formula, symmetry, case, method, remark, result
ruthenium aluminide, "Pm-3m, no. 221", "nitrogen at an interstitial site (N_i), energetically preferred site, N with 2 Al and 4 Ru neighbors, referenced to N2 gas", RPBE on rescaled r2SCAN geometries, not checked against measurements, solution energy (without zero-point energy) 1.01 eV; solution energy (with zero-point energy from r2SCAN) 1.04 eV
reaction Al(CH3CH(CH2)CH3)2(EtCp)* → Al(CH3CH(CH2)CH3)(EtCp)* + CH3CH(CH2)CH3* on Al/Ni-terminated NiAl(110), -, -, optB88-vdW//rev-vdW-DF2, this method puts whole depositions too far uphill, reaction energy (each species adsorbed separately) -0.20 eV
gaseous Si(iPr)Cl3, -, name: trichloro(isopropyl)silane, PBE0-D3(BJ)//ωB97X-D3(BJ), this method's mean absolute error is over its lab check's limit, adiabatic electron affinity 0.37 eV
"H_i defect in amorphous In-Ga-Zn oxide, cation ratio In:Ga:Zn = 2:1:1", -, S1 (171-atom structural model), r²SCAN, a learned potential made the glass; not checked against measurements, "mean energy over all O sites, relative to the most stable form found (charge +1) 0.74 eV; standard deviation of the energy over all O sites (charge +1) 0.35 eV"
amorphous SiO2 with 4.1 OH per nm², -, "inhibitor layer of 2,2,6,6-tetramethyl-3,5-heptanedione (enol) (bound by Hthd + OH* → C11H19O2* + H2O), 1.45 nm² cell", r2SCAN+rVV10, this method missed its lab check on layers' densities and losses; one patch of a glass that a learned potential made; the full layer is unfavourable at 200 °C and 100 Pa; the slab has a lower form, reaction energy per added molecule (from 0.7 to 1.4 per nm²) 0.21 eV; reaction energy per added molecule (from 1.4 to 2.1 per nm²) 1.49 eV
amorphous InGaZnO4, -, "Ga atom (bonded to 5 O; 2.99 Å from the defect) at an O vacancy holding two H (charge 0; as two H on metals; the missing O was bonded to 2 In, 1 Ga and 1 Zn; nearest metals Ga at 2.1 Å, In at 2.2 Å, Zn at 2.3 Å, In at 2.5 Å and Zn at 3.2 Å)", LAK on r2SCAN geometries, such values missed their lab check; a learned potential made the glass, quadrupole coupling C_Q of ⁷¹Ga -17.4 MHz
zinc-blende AlAs, F-43m, Co on Al's site, r²SCAN, -, Bader charge of the Co atom (defect charge 0) 0.53 e; Bader charge of the Co atom (defect charge -1) 0.58 e
ferroelectric o-phase (Pca21) Hf0.5Zr0.5O2 (001) layer between two grounded Ru (0001) contacts, -, "8 cation planes thick, ordered alloy, hcp Ru strained to fit the film, abrupt single-domain model, polarization counted from cubic fluorite, polarized from bottom to top, with one O vacancy in the outermost layer at the bottom interface, one per 79 Å², neutral cell, planes counted from the interface that the polarization points away from", r2SCAN+rVV10, not checked against measurements; the electrode is strained by up to 5.9%, density of states at the Fermi level in cation plane 1 0.082 per eV per cation; density of states at the Fermi level in cation plane 2 0.0047 per eV per cation; density of states at the Fermi level in cation plane 3 0.00028 per eV per cation; density of states at the Fermi level in cation plane 4 2.3e-05 per eV per cation; density of states at the Fermi level in cation plane 5 5.2e-05 per eV per cation; density of states at the Fermi level in cation plane 6 0.00058 per eV per cation
"hydrogenated amorphous silicon nitride (a-SiN:H, 20 at.% H, Si44N62H26 supercell)", -, "reaction Si-N + NH3 → Si-NH2 + H-N of one molecule with one Si-N bond, attack at the Si of one SiN4 unit, 1.72 Å bond taken as typical, leaving N shared by 3 Si at 123° and 147° to this bond", PBE0-D3(BJ) on r2SCAN+rVV10 geometries, not checked against measurements; the glass is a bond-switching model, energy of the molecule beside the bond before it reacts (relative to the free gas and the empty glass) -0.31 eV
gas-phase dissociative ionization e⁻ + NiCl2(NHMe2) → NiCl(NHMe2)⁺ + Cl + 2 e⁻, -, -, B2GP-PLYP-D3(BJ)//ωB97X-D3(BJ), not checked against measurements, thermochemical threshold energy at 0 K 10.89 eV
gas-phase reaction Zn(C2H5)(dmap) → ZnH(C2H5) + CH3N(CH3)CH2C(CH3)O, -, dmap: 1-dimethylamino-2-propoxide, rev-vdW-DF2//PBE0-D3(BJ), the same calculation in ωB97M-V missed its lab check on main-group barriers; the saddle lies below the separated products, activation enthalpy at 298 K (one step) 126.6 kJ/mol
gas-phase dissociative electron attachment e⁻ + SiF3(OiPr) → SiF3⁻ + OiPr, -, -, B2GP-PLYP-D3(BJ)//ωB97X-D3(BJ), not checked against measurements, thermochemical threshold energy at 0 K 3.17 eV
"non-polar orthorhombic (Pbcn) HfO2 with Sr on 6.25% of the cation sites and compensating vacancies on 3.12% of the O sites, with the dopants filling adjacent cation planes in turn, normal to the polar phase's b axis", -, Hf30Sr2O62 cell at its equilibrium lattice parameters, HSE06 on r2SCAN+rVV10 geometries, not checked against measurements, energy relative to the polar Pca21 phase 48.7 meV per formula unit
decomposition of chemisorbed or physisorbed SiF3N(CH3)2 to surface-bound SiF2N(CH3)2 and F on Co/Si-terminated CoSi(100), -, -, RPBE//rev-vdW-DF2, "the reactant is unbound in this method, so this means little", activation barrier from the adsorbed reactant 0.89 eV
gas-phase reaction InMe2(NHtBu) → InMe2(NH2) + Me2C=CH2, -, -, CCSD(T)//PBE0-D3(BJ), not checked against measurements, activation enthalpy at 298 K (one step) 272.3 kJ/mol
free-standing (101) slab of polar orthorhombic (Pca21) Hf0.5Zr0.5O2 with 4 cation layers, -, "polar axis: c, ordering: alternate Hf/Zr planes, positive face: F⁻ added, negative face: O → F, count on each face: 1 per 37 Å² cell", r2SCAN+rVV10, the same calculation in HSE06 missed its lab check; the k-mesh can miss a band edge, "ionisation energy (from the bulk band edge, polarization's positive face) 7.21 eV; ionisation energy (from the bulk band edge, polarization's negative face) 8.14 eV"